Relaxed structures from a DFT study of N at the Σ17 (410)[001] symmetric tilt grain boundary in fcc Cu

They can include metastable forms and reference structures, such as a clean host or a free molecule. Learned potentials proposed many of the starting structures, and made any amorphous part.

A periodic cell (Cu162N), relaxed in r2SCAN with the first 27 atoms held:
163
Lattice="5.3635 -7.3714 0 5.3635 7.3714 0 0 0 23.923" pbc="T T T"
Cu 3.576 -4.219 0
Cu 7.151 -4.219 0
Cu 1.788 -2.368 0
Cu 5.363 -2.368 0
Cu 8.939 -2.368 0
Cu 3.576 -0.563 0
Cu 7.151 -0.563 0
Cu 5.363 3.152 0
Cu 5.363 6.808 0
Cu 5.363 -5.794 1.153
Cu 3.576 1.577 1.153
Cu 7.151 1.577 1.153
Cu 1.788 -0.205 1.53
Cu 5.363 -0.205 1.53
Cu 8.939 -0.205 1.53
Cu 3.576 -2.046 1.851
Cu 7.151 -2.046 1.851
Cu 5.363 5.325 1.851
Cu 3.576 -2.046 22.072
Cu 7.151 -2.046 22.072
Cu 5.363 5.325 22.072
Cu 1.788 -0.205 22.393
Cu 5.363 -0.205 22.393
Cu 8.939 -0.205 22.393
Cu 5.363 -5.794 22.77
Cu 3.576 1.577 22.77
Cu 7.151 1.577 22.77
Cu 5.364 -3.663 2.189
Cu 3.577 3.708 2.189
Cu 7.151 3.708 2.19
Cu 1.789 2.003 2.729
Cu 5.364 2.002 2.73
Cu 8.939 2.003 2.729
Cu 5.363 -7.183 3.198
Cu 3.578 0.188 3.198
Cu 7.152 0.183 3.199
Cu 1.79 -1.557 3.605
Cu 5.367 -1.56 3.604
Cu 8.94 -1.56 3.604
Cu 3.576 -3.26 4.013
Cu 7.154 -3.26 4.015
Cu 5.366 4.112 4.013
Cu 5.364 -4.976 4.427
Cu 3.579 2.394 4.427
Cu 7.153 2.392 4.427
Cu 1.791 0.645 4.88
Cu 5.37 0.637 4.881
Cu 8.938 0.637 4.881
Cu 3.582 -1.109 5.335
Cu 7.157 -1.113 5.344
Cu 5.366 6.263 5.335
Cu 5.368 -2.839 5.761
Cu 3.582 4.532 5.76
Cu 7.156 4.533 5.762
Cu 3.574 -4.564 6.165
Cu 7.157 -4.559 6.17
Cu 5.375 2.806 6.164
Cu 5.363 -6.29 6.59
Cu 3.588 1.081 6.59
Cu 7.157 1.072 6.604
Cu 1.795 -0.656 7.032
Cu 5.372 -0.672 7.053
Cu 8.946 -0.671 7.052
Cu 3.583 -2.42 7.493
Cu 7.159 -2.42 7.51
Cu 5.372 4.953 7.492
Cu 5.352 -4.141 7.909
Cu 3.604 3.231 7.909
Cu 7.158 3.232 7.921
Cu 1.797 1.526 8.318
Cu 5.38 1.521 8.328
Cu 8.937 1.521 8.328
Cu 3.586 -0.21 8.736
Cu 5.372 7.161 8.737
Cu 7.16 -0.243 8.762
Cu 1.797 -1.994 9.155
Cu 5.345 -2.033 9.215
Cu 8.978 -2.031 9.215
Cu 7.161 -3.754 9.651
Cu 3.543 -3.73 9.749
Cu 5.41 3.644 9.749
Cu 5.343 -5.36 10.07
Cu 3.614 2.013 10.071
Cu 7.158 1.988 10.075
Cu 1.799 0.223 10.42
Cu 5.372 0.163 10.423
Cu 8.951 0.164 10.425
Cu 3.512 -1.588 10.796
Cu 7.163 -1.612 10.807
Cu 5.448 5.786 10.799
Cu 5.233 -3.214 11.711
Cu 3.738 4.167 11.75
Cu 1.803 2.321 11.939
Cu 5.364 -6.814 11.955
Cu 3.598 0.552 11.954
Cu 7.161 0.559 11.954
Cu 5.409 2.339 11.953
Cu 8.913 2.34 11.955
Cu 7.161 4.212 12.076
N 7.161 -3.096 12.163
Cu 3.617 -1.585 13.115
Cu 5.35 5.792 13.118
Cu 7.157 -1.487 13.21
Cu 1.799 0.197 13.476
Cu 5.371 0.234 13.516
Cu 8.95 0.232 13.515
Cu 5.363 -5.358 13.836
Cu 3.597 2.015 13.834
Cu 7.16 2.041 13.824
Cu 3.589 -3.717 14.167
Cu 7.161 -3.7 14.175
Cu 5.367 3.657 14.162
Cu 1.8 -2.009 14.687
Cu 5.354 -1.969 14.772
Cu 8.966 -1.969 14.766
Cu 3.576 -0.195 15.175
Cu 7.158 -0.156 15.212
Cu 5.383 7.178 15.176
Cu 1.798 1.559 15.573
Cu 5.362 1.564 15.602
Cu 8.957 1.563 15.602
Cu 5.376 -4.116 15.992
Cu 7.158 3.248 15.994
Cu 3.582 3.256 15.993
Cu 3.571 -2.406 16.414
Cu 7.161 -2.395 16.413
Cu 5.384 4.967 16.411
Cu 1.796 -0.645 16.863
Cu 5.36 -0.632 16.892
Cu 8.955 -0.631 16.889
Cu 5.381 -6.27 17.329
Cu 3.573 1.101 17.328
Cu 7.157 1.115 17.339
Cu 7.159 -4.541 17.749
Cu 3.587 -4.542 17.757
Cu 5.363 2.83 17.758
Cu 5.368 -2.82 18.153
Cu 7.156 4.545 18.152
Cu 3.582 4.553 18.152
Cu 3.575 -1.096 18.583
Cu 7.156 -1.091 18.58
Cu 5.375 6.276 18.582
Cu 1.792 0.655 19.039
Cu 5.364 0.659 19.046
Cu 8.946 0.66 19.046
Cu 5.371 -4.963 19.495
Cu 3.575 2.409 19.496
Cu 7.154 2.41 19.504
Cu 3.579 -3.249 19.907
Cu 7.153 -3.246 19.904
Cu 5.365 4.123 19.908
Cu 1.79 -1.552 20.314
Cu 5.364 -1.549 20.314
Cu 8.942 -1.549 20.314
Cu 5.366 -7.177 20.724
Cu 3.576 0.195 20.725
Cu 7.153 0.195 20.723
Cu 1.789 2.011 21.197
Cu 5.362 2.012 21.198
Cu 8.943 2.011 21.198
Cu 5.364 -3.66 21.733
Cu 3.575 3.712 21.732
Cu 7.153 3.713 21.734

A periodic cell (Cu162N), relaxed in r2SCAN with the first 27 atoms held:
163
Lattice="5.3635 -7.3714 0 5.3635 7.3714 0 0 0 23.923" pbc="T T T"
Cu 3.576 -4.219 0
Cu 7.151 -4.219 0
Cu 1.788 -2.368 0
Cu 5.363 -2.368 0
Cu 8.939 -2.368 0
Cu 3.576 -0.563 0
Cu 7.151 -0.563 0
Cu 5.363 3.152 0
Cu 5.363 6.808 0
Cu 5.363 -5.794 1.153
Cu 3.576 1.577 1.153
Cu 7.151 1.577 1.153
Cu 1.788 -0.205 1.53
Cu 5.363 -0.205 1.53
Cu 8.939 -0.205 1.53
Cu 3.576 -2.046 1.851
Cu 7.151 -2.046 1.851
Cu 5.363 5.325 1.851
Cu 3.576 -2.046 22.072
Cu 7.151 -2.046 22.072
Cu 5.363 5.325 22.072
Cu 1.788 -0.205 22.393
Cu 5.363 -0.205 22.393
Cu 8.939 -0.205 22.393
Cu 5.363 -5.794 22.77
Cu 3.576 1.577 22.77
Cu 7.151 1.577 22.77
Cu 5.365 -3.66 2.19
Cu 3.575 3.71 2.185
Cu 7.152 3.71 2.186
Cu 1.787 2.008 2.728
Cu 5.363 2.009 2.725
Cu 8.941 2.008 2.729
Cu 5.365 -7.177 3.2
Cu 3.576 0.191 3.196
Cu 7.154 0.192 3.196
Cu 1.788 -1.554 3.604
Cu 5.368 -1.551 3.607
Cu 8.943 -1.554 3.603
Cu 3.576 -3.251 4.017
Cu 7.157 -3.251 4.017
Cu 5.364 4.116 4.017
Cu 5.367 -4.964 4.431
Cu 3.579 2.403 4.423
Cu 7.153 2.404 4.424
Cu 1.79 0.651 4.88
Cu 5.367 0.653 4.876
Cu 8.944 0.652 4.882
Cu 3.575 -1.095 5.333
Cu 7.164 -1.094 5.334
Cu 5.368 6.274 5.339
Cu 5.37 -2.816 5.762
Cu 3.591 4.545 5.764
Cu 7.146 4.544 5.764
Cu 3.57 -4.55 6.169
Cu 7.171 -4.55 6.168
Cu 5.368 2.818 6.176
Cu 5.372 -6.282 6.595
Cu 3.582 1.095 6.591
Cu 7.156 1.096 6.591
Cu 5.368 -0.639 7.036
Cu 8.953 -0.651 7.053
Cu 1.792 -0.649 7.051
Cu 3.561 -2.402 7.484
Cu 7.182 -2.4 7.486
Cu 5.373 4.971 7.515
Cu 5.374 -4.141 7.853
Cu 3.594 3.247 7.935
Cu 7.146 3.243 7.934
Cu 1.808 1.536 8.329
Cu 5.368 1.544 8.337
Cu 8.937 1.532 8.327
Cu 3.58 -0.196 8.747
Cu 7.163 -0.195 8.745
Cu 5.375 7.177 8.757
Cu 5.373 -1.941 9.121
Cu 1.794 -2.009 9.219
Cu 8.955 -2.005 9.221
Cu 3.552 -3.726 9.7
Cu 7.191 -3.719 9.718
Cu 5.372 3.659 9.775
Cu 5.375 -5.37 10.08
Cu 3.587 2.042 10.115
Cu 7.156 2.04 10.113
N 5.362 -3.387 10.446
Cu 1.803 0.194 10.434
Cu 5.375 0.233 10.421
Cu 8.947 0.197 10.433
Cu 3.591 -1.593 10.817
Cu 7.159 -1.581 10.817
Cu 5.378 5.795 10.818
Cu 5.374 -6.811 11.975
Cu 3.587 0.536 11.965
Cu 7.162 0.542 11.967
Cu 1.841 2.342 12
Cu 5.371 2.342 11.974
Cu 8.909 2.345 11.999
Cu 3.624 4.215 11.981
Cu 7.118 4.211 12.001
Cu 5.38 -3.16 12.363
Cu 3.531 -1.579 13.146
Cu 7.221 -1.579 13.144
Cu 5.37 5.792 13.131
Cu 1.793 0.207 13.511
Cu 5.373 0.171 13.498
Cu 8.953 0.21 13.512
Cu 3.596 2.023 13.827
Cu 7.148 2.028 13.827
Cu 5.375 -5.347 13.852
Cu 3.567 -3.723 14.193
Cu 7.182 -3.723 14.195
Cu 5.37 3.653 14.174
Cu 1.775 -2.009 14.733
Cu 5.375 -2.021 14.701
Cu 8.969 -2.005 14.738
Cu 3.582 -0.2 15.189
Cu 7.162 -0.198 15.188
Cu 5.373 7.174 15.191
Cu 1.803 1.54 15.6
Cu 5.372 1.534 15.584
Cu 8.943 1.541 15.603
Cu 5.373 -4.129 16.012
Cu 3.589 3.239 16.002
Cu 7.153 3.24 16.003
Cu 3.581 -2.41 16.415
Cu 7.163 -2.409 16.418
Cu 5.371 4.958 16.43
Cu 1.794 -0.656 16.878
Cu 5.37 -0.666 16.867
Cu 8.946 -0.654 16.88
Cu 5.37 -6.278 17.332
Cu 3.586 1.089 17.332
Cu 7.152 1.091 17.332
Cu 3.579 -4.552 17.752
Cu 7.16 -4.552 17.753
Cu 5.369 2.815 17.753
Cu 5.367 -2.832 18.159
Cu 3.581 4.54 18.161
Cu 7.156 4.539 18.161
Cu 3.579 -1.102 18.584
Cu 7.155 -1.102 18.584
Cu 5.369 6.273 18.586
Cu 1.793 0.649 19.041
Cu 5.367 0.643 19.038
Cu 8.941 0.648 19.04
Cu 5.365 -4.972 19.499
Cu 3.578 2.4 19.497
Cu 7.154 2.4 19.497
Cu 3.577 -3.255 19.907
Cu 7.153 -3.255 19.906
Cu 5.367 4.118 19.906
Cu 1.789 -1.553 20.318
Cu 5.365 -1.554 20.315
Cu 8.941 -1.553 20.317
Cu 5.364 -7.181 20.726
Cu 3.578 0.191 20.726
Cu 7.152 0.19 20.726
Cu 1.789 2.007 21.195
Cu 5.365 2.004 21.19
Cu 8.939 2.006 21.194
Cu 5.364 -3.661 21.734
Cu 3.577 3.71 21.733
Cu 7.151 3.71 21.733

A periodic cell (Cu162N), relaxed in r2SCAN with the first 27 atoms held:
163
Lattice="5.3635 -7.3714 0 5.3635 7.3714 0 0 0 23.923" pbc="T T T"
Cu 3.576 -4.219 0
Cu 7.151 -4.219 0
Cu 1.788 -2.368 0
Cu 5.363 -2.368 0
Cu 8.939 -2.368 0
Cu 3.576 -0.563 0
Cu 7.151 -0.563 0
Cu 5.363 3.152 0
Cu 5.363 6.808 0
Cu 5.363 -5.794 1.153
Cu 3.576 1.577 1.153
Cu 7.151 1.577 1.153
Cu 1.788 -0.205 1.53
Cu 5.363 -0.205 1.53
Cu 8.939 -0.205 1.53
Cu 3.576 -2.046 1.851
Cu 7.151 -2.046 1.851
Cu 5.363 5.325 1.851
Cu 3.576 -2.046 22.072
Cu 7.151 -2.046 22.072
Cu 5.363 5.325 22.072
Cu 1.788 -0.205 22.393
Cu 5.363 -0.205 22.393
Cu 8.939 -0.205 22.393
Cu 5.363 -5.794 22.77
Cu 3.576 1.577 22.77
Cu 7.151 1.577 22.77
Cu 5.365 -3.663 2.19
Cu 3.575 3.709 2.186
Cu 7.152 3.709 2.187
Cu 1.788 2.004 2.727
Cu 5.364 2.005 2.725
Cu 8.94 2.005 2.728
Cu 5.365 -7.182 3.197
Cu 3.576 0.186 3.197
Cu 7.153 0.187 3.197
Cu 1.789 -1.555 3.604
Cu 5.365 -1.557 3.601
Cu 8.941 -1.555 3.604
Cu 3.575 -3.257 4.012
Cu 7.155 -3.258 4.012
Cu 5.364 4.116 4.013
Cu 5.366 -4.973 4.427
Cu 3.58 2.396 4.419
Cu 7.151 2.395 4.42
Cu 1.792 0.646 4.881
Cu 5.367 0.641 4.877
Cu 8.94 0.645 4.882
Cu 3.583 -1.108 5.338
Cu 7.153 -1.108 5.337
Cu 5.367 6.27 5.337
Cu 5.369 -2.836 5.754
Cu 3.583 4.538 5.758
Cu 7.154 4.538 5.757
Cu 3.571 -4.556 6.161
Cu 7.167 -4.556 6.161
Cu 5.369 2.809 6.164
Cu 5.369 -6.28 6.588
Cu 3.589 1.083 6.589
Cu 7.15 1.082 6.591
Cu 1.798 -0.657 7.04
Cu 5.371 -0.669 7.049
Cu 8.944 -0.659 7.043
Cu 3.581 -2.415 7.497
Cu 7.161 -2.414 7.499
Cu 5.372 4.963 7.493
Cu 5.37 -4.131 7.894
Cu 3.606 3.238 7.908
Cu 7.137 3.237 7.909
Cu 1.811 1.537 8.316
Cu 5.37 1.522 8.336
Cu 8.929 1.534 8.318
Cu 3.59 -0.219 8.738
Cu 7.153 -0.221 8.741
Cu 5.373 7.175 8.73
Cu 1.783 -2.001 9.186
Cu 5.37 -2.038 9.219
Cu 8.966 -2.005 9.194
Cu 3.525 -3.717 9.679
Cu 7.217 -3.715 9.676
Cu 5.377 3.665 9.755
Cu 5.37 -5.338 10.021
Cu 3.619 2.016 10.086
Cu 7.124 2.009 10.085
Cu 5.37 0.143 10.428
Cu 1.813 0.193 10.399
Cu 8.935 0.186 10.403
Cu 3.545 -1.607 10.806
Cu 7.193 -1.609 10.805
Cu 5.381 5.81 10.801
Cu 5.377 -6.828 11.949
N 5.372 -4.847 11.94
Cu 3.583 0.545 11.956
Cu 7.158 0.54 11.957
Cu 5.372 2.324 11.957
Cu 1.936 2.441 11.954
Cu 8.809 2.431 11.954
Cu 3.694 4.231 11.956
Cu 7.057 4.226 11.981
Cu 5.367 -2.911 12.078
Cu 3.512 -1.579 13.132
Cu 7.228 -1.584 13.132
Cu 5.37 5.821 13.12
Cu 5.369 0.146 13.488
Cu 1.801 0.211 13.52
Cu 8.942 0.209 13.516
Cu 3.617 2.018 13.827
Cu 7.123 2.015 13.827
Cu 5.373 -5.328 13.875
Cu 3.523 -3.705 14.23
Cu 7.215 -3.705 14.234
Cu 5.371 3.671 14.161
Cu 1.766 -1.991 14.74
Cu 5.369 -2.027 14.694
Cu 8.974 -1.991 14.74
Cu 3.583 -0.205 15.188
Cu 7.157 -0.205 15.186
Cu 5.371 7.189 15.196
Cu 1.808 1.547 15.603
Cu 5.369 1.529 15.582
Cu 8.934 1.547 15.6
Cu 5.37 -4.126 16.015
Cu 3.606 3.243 16.006
Cu 7.135 3.242 16.005
Cu 3.577 -2.407 16.42
Cu 7.161 -2.405 16.42
Cu 5.37 4.971 16.433
Cu 5.369 -0.661 16.869
Cu 1.794 -0.648 16.885
Cu 8.944 -0.647 16.886
Cu 5.369 -6.272 17.337
Cu 3.586 1.091 17.333
Cu 7.151 1.091 17.331
Cu 3.572 -4.55 17.758
Cu 7.165 -4.549 17.758
Cu 5.368 2.816 17.756
Cu 5.367 -2.832 18.162
Cu 3.582 4.544 18.162
Cu 7.153 4.543 18.162
Cu 3.582 -1.102 18.583
Cu 7.152 -1.1 18.584
Cu 5.367 6.278 18.588
Cu 5.366 0.647 19.043
Cu 1.793 0.651 19.042
Cu 8.94 0.65 19.042
Cu 5.364 -4.969 19.497
Cu 3.582 2.401 19.502
Cu 7.15 2.4 19.501
Cu 3.575 -3.253 19.909
Cu 7.154 -3.253 19.909
Cu 5.366 4.12 19.908
Cu 1.79 -1.551 20.317
Cu 5.364 -1.554 20.317
Cu 8.94 -1.552 20.317
Cu 5.363 -7.179 20.728
Cu 3.577 0.191 20.725
Cu 7.152 0.19 20.726
Cu 1.788 2.007 21.194
Cu 5.365 2.009 21.197
Cu 8.939 2.006 21.195
Cu 5.363 -3.661 21.733
Cu 3.577 3.711 21.734
Cu 7.151 3.711 21.735

A periodic cell (Cu162N), relaxed in r2SCAN with the first 27 atoms held:
163
Lattice="5.3635 -7.3714 0 5.3635 7.3714 0 0 0 23.923" pbc="T T T"
Cu 3.576 -4.219 0
Cu 7.151 -4.219 0
Cu 1.788 -2.368 0
Cu 5.363 -2.368 0
Cu 8.939 -2.368 0
Cu 3.576 -0.563 0
Cu 7.151 -0.563 0
Cu 5.363 3.152 0
Cu 5.363 6.808 0
Cu 5.363 -5.794 1.153
Cu 3.576 1.577 1.153
Cu 7.151 1.577 1.153
Cu 1.788 -0.205 1.53
Cu 5.363 -0.205 1.53
Cu 8.939 -0.205 1.53
Cu 3.576 -2.046 1.851
Cu 7.151 -2.046 1.851
Cu 5.363 5.325 1.851
Cu 3.576 -2.046 22.072
Cu 7.151 -2.046 22.072
Cu 5.363 5.325 22.072
Cu 1.788 -0.205 22.393
Cu 5.363 -0.205 22.393
Cu 8.939 -0.205 22.393
Cu 5.363 -5.794 22.77
Cu 3.576 1.577 22.77
Cu 7.151 1.577 22.77
Cu 5.365 -3.661 2.194
Cu 3.575 3.71 2.192
Cu 7.152 3.71 2.192
Cu 1.788 2.006 2.731
Cu 5.363 2.006 2.73
Cu 8.941 2.007 2.73
Cu 5.364 -7.181 3.202
Cu 3.576 0.19 3.2
Cu 7.153 0.19 3.199
Cu 1.788 -1.553 3.607
Cu 5.366 -1.552 3.609
Cu 8.943 -1.553 3.606
Cu 3.577 -3.252 4.021
Cu 7.154 -3.252 4.021
Cu 5.364 4.117 4.021
Cu 5.365 -4.968 4.432
Cu 3.577 2.401 4.429
Cu 7.154 2.402 4.427
Cu 1.79 0.648 4.888
Cu 8.943 0.648 4.886
Cu 5.369 0.654 4.882
Cu 3.576 -1.098 5.342
Cu 7.16 -1.097 5.341
Cu 5.368 6.268 5.35
Cu 5.369 -2.823 5.772
Cu 3.586 4.544 5.77
Cu 7.15 4.545 5.769
Cu 7.156 -4.551 6.172
Cu 3.581 -4.55 6.173
Cu 5.371 2.819 6.179
Cu 5.369 -6.28 6.599
Cu 3.58 1.096 6.599
Cu 7.161 1.098 6.598
Cu 5.371 -0.637 7.037
Cu 1.792 -0.657 7.063
Cu 8.951 -0.655 7.06
Cu 3.571 -2.406 7.503
Cu 7.174 -2.405 7.502
Cu 5.372 4.964 7.534
Cu 5.374 -4.131 7.919
Cu 3.584 3.247 7.919
Cu 7.159 3.247 7.921
Cu 1.794 1.543 8.335
Cu 8.952 1.545 8.335
Cu 5.369 1.544 8.353
Cu 3.583 -0.194 8.744
Cu 7.161 -0.189 8.743
Cu 5.375 7.169 8.749
Cu 5.376 -1.995 9.123
Cu 1.818 -2.023 9.248
Cu 8.929 -2.016 9.239
Cu 3.6 -3.719 9.74
Cu 7.149 -3.716 9.738
Cu 5.368 3.658 9.753
Cu 5.376 -5.34 10.103
Cu 3.576 2.05 10.088
Cu 7.165 2.054 10.089
Cu 1.795 0.182 10.418
Cu 5.375 0.23 10.444
Cu 8.953 0.191 10.415
Cu 3.63 -1.577 10.792
Cu 7.129 -1.574 10.792
Cu 5.369 5.782 10.808
Cu 5.373 -6.82 11.96
Cu 5.378 -3.271 11.995
N 5.382 -1.257 11.954
Cu 3.538 0.622 11.958
Cu 7.211 0.626 11.959
Cu 1.793 2.356 11.961
Cu 5.373 2.407 11.958
Cu 8.956 2.36 11.96
Cu 3.568 4.23 11.989
Cu 7.177 4.229 11.962
Cu 3.619 -1.576 13.128
Cu 7.128 -1.572 13.129
Cu 5.373 5.784 13.117
Cu 1.794 0.187 13.504
Cu 5.373 0.226 13.469
Cu 8.952 0.19 13.506
Cu 5.374 -5.339 13.816
Cu 3.579 2.049 13.83
Cu 7.165 2.051 13.832
Cu 3.599 -3.718 14.179
Cu 7.15 -3.717 14.179
Cu 5.37 3.657 14.169
Cu 1.818 -2.023 14.677
Cu 8.928 -2.019 14.679
Cu 5.373 -1.995 14.795
Cu 3.584 -0.193 15.177
Cu 7.158 -0.19 15.178
Cu 5.373 7.172 15.172
Cu 1.792 1.544 15.587
Cu 5.369 1.542 15.568
Cu 8.952 1.546 15.589
Cu 5.374 -4.13 16.003
Cu 3.582 3.246 16
Cu 7.159 3.247 16
Cu 3.572 -2.406 16.419
Cu 7.172 -2.405 16.417
Cu 5.37 4.966 16.386
Cu 1.791 -0.656 16.86
Cu 8.949 -0.655 16.86
Cu 5.37 -0.638 16.886
Cu 5.37 -6.279 17.322
Cu 3.577 1.095 17.323
Cu 7.161 1.096 17.324
Cu 7.157 -4.55 17.75
Cu 5.368 2.82 17.74
Cu 3.583 -4.549 17.752
Cu 5.368 -2.824 18.153
Cu 3.585 4.544 18.15
Cu 7.15 4.545 18.151
Cu 3.576 -1.099 18.58
Cu 7.158 -1.097 18.58
Cu 5.368 6.271 18.572
Cu 1.79 0.648 19.035
Cu 8.945 0.648 19.034
Cu 5.365 0.654 19.039
Cu 5.366 -4.968 19.493
Cu 3.577 2.402 19.494
Cu 7.153 2.402 19.494
Cu 3.575 -3.251 19.903
Cu 7.154 -3.251 19.903
Cu 5.365 4.118 19.901
Cu 1.787 -1.552 20.314
Cu 5.363 -1.552 20.313
Cu 8.943 -1.552 20.313
Cu 5.365 -7.181 20.722
Cu 3.575 0.191 20.723
Cu 7.153 0.191 20.722
Cu 1.788 2.008 21.193
Cu 5.365 2.008 21.194
Cu 8.94 2.007 21.191
Cu 5.362 -3.66 21.73
Cu 3.576 3.711 21.729
Cu 7.152 3.711 21.73

A periodic cell (Cu162N), relaxed in r2SCAN with the first 27 atoms held:
163
Lattice="5.3635 -7.3714 0 5.3635 7.3714 0 0 0 23.923" pbc="T T T"
Cu 3.576 -4.219 0
Cu 7.151 -4.219 0
Cu 1.788 -2.368 0
Cu 5.363 -2.368 0
Cu 8.939 -2.368 0
Cu 3.576 -0.563 0
Cu 7.151 -0.563 0
Cu 5.363 3.152 0
Cu 5.363 6.808 0
Cu 5.363 -5.794 1.153
Cu 3.576 1.577 1.153
Cu 7.151 1.577 1.153
Cu 1.788 -0.205 1.53
Cu 5.363 -0.205 1.53
Cu 8.939 -0.205 1.53
Cu 3.576 -2.046 1.851
Cu 7.151 -2.046 1.851
Cu 5.363 5.325 1.851
Cu 3.576 -2.046 22.072
Cu 7.151 -2.046 22.072
Cu 5.363 5.325 22.072
Cu 1.788 -0.205 22.393
Cu 5.363 -0.205 22.393
Cu 8.939 -0.205 22.393
Cu 5.363 -5.794 22.77
Cu 3.576 1.577 22.77
Cu 7.151 1.577 22.77
Cu 5.365 -3.663 2.189
Cu 3.574 3.708 2.191
Cu 7.153 3.708 2.191
Cu 1.788 2.004 2.729
Cu 5.363 2.003 2.723
Cu 8.94 2.004 2.729
Cu 5.364 -7.182 3.199
Cu 3.578 0.185 3.196
Cu 7.152 0.186 3.196
Cu 1.788 -1.558 3.602
Cu 5.366 -1.56 3.607
Cu 8.942 -1.557 3.602
Cu 3.578 -3.259 4.018
Cu 7.153 -3.259 4.018
Cu 5.365 4.109 4.012
Cu 5.366 -4.973 4.431
Cu 3.582 2.39 4.423
Cu 7.149 2.391 4.423
Cu 1.794 0.641 4.878
Cu 5.367 0.636 4.877
Cu 8.94 0.642 4.879
Cu 3.577 -1.109 5.336
Cu 7.159 -1.107 5.335
Cu 5.368 6.261 5.333
Cu 5.369 -2.837 5.768
Cu 3.584 4.532 5.756
Cu 7.154 4.532 5.757
Cu 3.571 -4.564 6.165
Cu 7.168 -4.566 6.165
Cu 5.369 2.798 6.167
Cu 5.372 -6.29 6.582
Cu 3.588 1.076 6.598
Cu 7.15 1.079 6.597
Cu 1.793 -0.665 7.043
Cu 5.37 -0.67 7.046
Cu 8.949 -0.661 7.039
Cu 3.568 -2.423 7.5
Cu 7.175 -2.421 7.495
Cu 5.371 4.947 7.488
Cu 5.373 -4.153 7.898
Cu 3.605 3.23 7.911
Cu 7.133 3.229 7.913
Cu 1.803 1.53 8.326
Cu 8.942 1.531 8.323
Cu 5.368 1.51 8.359
Cu 3.569 -0.217 8.741
Cu 7.175 -0.211 8.739
Cu 5.374 7.164 8.724
Cu 5.376 -2.054 9.156
Cu 1.754 -2.02 9.202
Cu 8.987 -2.012 9.188
Cu 3.529 -3.754 9.695
Cu 7.217 -3.75 9.698
Cu 5.365 3.644 9.771
Cu 5.375 -5.337 10.073
Cu 3.598 2.003 10.097
Cu 7.141 2.009 10.097
Cu 1.776 0.193 10.417
Cu 8.97 0.205 10.413
Cu 5.375 0.167 10.489
Cu 3.483 -1.619 10.81
Cu 7.281 -1.612 10.812
Cu 5.362 5.796 10.819
N 5.382 -1.752 11.077
Cu 1.804 2.381 11.948
Cu 8.944 2.386 11.948
Cu 5.374 -6.778 11.962
Cu 3.537 0.573 11.98
Cu 7.209 0.579 11.981
Cu 5.37 2.331 11.966
Cu 3.644 4.202 12.02
Cu 7.097 4.198 11.989
Cu 5.377 -3.211 12.33
Cu 5.376 5.822 13.13
Cu 3.526 -1.554 13.156
Cu 7.215 -1.551 13.157
Cu 1.777 0.221 13.524
Cu 5.371 0.232 13.506
Cu 8.969 0.222 13.523
Cu 5.373 -5.31 13.829
Cu 3.582 2.047 13.829
Cu 7.16 2.051 13.829
Cu 3.573 -3.704 14.189
Cu 7.175 -3.704 14.189
Cu 5.369 3.67 14.155
Cu 1.778 -2.002 14.732
Cu 5.372 -1.984 14.725
Cu 8.968 -1.999 14.73
Cu 3.583 -0.18 15.184
Cu 7.159 -0.178 15.184
Cu 5.372 7.196 15.196
Cu 1.795 1.559 15.602
Cu 5.37 1.562 15.593
Cu 8.948 1.56 15.602
Cu 5.373 -4.109 16.007
Cu 3.586 3.252 16.002
Cu 7.155 3.252 16.003
Cu 3.579 -2.396 16.417
Cu 7.164 -2.394 16.415
Cu 5.37 4.975 16.423
Cu 1.794 -0.642 16.878
Cu 5.37 -0.642 16.876
Cu 8.945 -0.641 16.877
Cu 5.37 -6.263 17.334
Cu 3.582 1.101 17.331
Cu 7.156 1.103 17.332
Cu 3.582 -4.539 17.755
Cu 7.158 -4.538 17.754
Cu 5.368 2.83 17.754
Cu 5.368 -2.818 18.156
Cu 7.154 4.55 18.158
Cu 3.581 4.55 18.158
Cu 3.579 -1.093 18.583
Cu 7.155 -1.093 18.582
Cu 5.369 6.284 18.584
Cu 1.792 0.658 19.043
Cu 5.366 0.657 19.043
Cu 8.943 0.658 19.042
Cu 5.365 -4.961 19.5
Cu 3.577 2.408 19.498
Cu 7.154 2.407 19.497
Cu 3.577 -3.247 19.907
Cu 7.152 -3.247 19.908
Cu 5.366 4.125 19.905
Cu 1.789 -1.548 20.315
Cu 5.364 -1.549 20.315
Cu 8.942 -1.548 20.314
Cu 5.365 -7.176 20.727
Cu 3.576 0.194 20.726
Cu 7.153 0.194 20.725
Cu 1.789 2.012 21.199
Cu 5.365 2.012 21.195
Cu 8.939 2.012 21.198
Cu 5.364 -3.659 21.734
Cu 3.578 3.712 21.732
Cu 7.151 3.713 21.732
